formula & symmetry & theory & remark & energy of mixing from SiC and SnC in the F-43m structure [meV/atom] \\
\hline
ordered Sn$_{0.25}$Si$_{0.75}$C & P$\bar{4}$3m, cubic & LDA & doubtful: it includes the strain energy of another functional's geometry & 87.24 \\